Crystal & Symmetry & Method & Mean electron mass [m_e] \\
\hline
HfTiO4 & P21 & r2SCAN & 2.19 \\